[DFT-PBEsol] Cd2GeSiAs4 [No. 82], at 3 GPa: calculated E_g = 0.4 eV
[DFT (LDA)] Zn4SeTe3 [No. 123]: calculated E_g = 0.0 eV
[DFT-HSE06] Nb4Ni [No. 12]: calculated E_g = 0.0 eV
[DFT-HSE06] Bi2As2STe5 [No. 160]: calculated E_g = 0.7 eV
[DFT-PBEsol] ferroelectric LiNbO3 [R3c]: calculated E_g = 3.5 eV [experiment: optical gap 3.7 eV (298 K)]
[DFT-HSE06] Ra2ZnSO6 [No. 225] (remark: doubtful): calculated E_g = 1.2 eV
[DFT-HSE06] MgCu2Sn [No. 225]: calculated E_g = 0.0 eV
[DFT-r2SCAN] SrPb5Te6 [No. 12]: calculated E_g = 1.4 eV
[SCAN] HfPb2GeO8 [Cmm2], on the lattice of HfSn2GeO8: calculated E_g = 1.3 eV
[DFT-r2SCAN] NaAg2ScCl6 [No. 148], +2% uniaxial strain along [1-100]: calculated E_g = 3.3 eV
[DFT-r2SCAN] tantalum nitride [No. 63]: calculated E_g = 0.0 eV [experiment: TaN (ε, hexagonal B35): band gap 0 eV (a metal, no gap)]
[HISS] In2STe2 [Imm2]: calculated E_g = 2.3 eV
[DFT-HSE06] IrGe2 [No. 225], on the lattice of IrSn2: calculated E_g = 0.0 eV
[rVV10] C2H3AgClN [No. 11]: calculated E_g = 3.1 eV
[DFT-HSE06] YIrAl [No. 189]: calculated E_g = 0.0 eV
[DFT-HSE06] Ba2Cd2Au4ZnAg [No. 21]: calculated E_g = 0.0 eV
[WC] Ta3RhPt2 [No. 123]: calculated E_g = 0.0 eV
[DFT-HSE06] B2CTe [No. 122], at 5 GPa: calculated E_g = 0.9 eV
[MN12-SX] InAlO3 [No. 160], at 12 GPa: calculated E_g = 3.7 eV
[optB88-vdW] K2N3Br [No. 127]: calculated E_g = 3.9 eV
[r²SCAN-L] Ta4Nb3 [P6/mmm], -1.2% biaxial strain in the (0001) plane: calculated E_g = 0.0 eV
[HSE06+D3(BJ)] TaPtSe3Te [No. 8], -3.6% biaxial strain in the (100) plane: calculated E_g = 0.0 eV
[LC-ωPBE] LiScS2 [P-3m1]: calculated E_g = 7.2 eV
[DFT-HSE06] SnSi2 [I-4m2], on the lattice of GeSi2: calculated E_g = 0.4 eV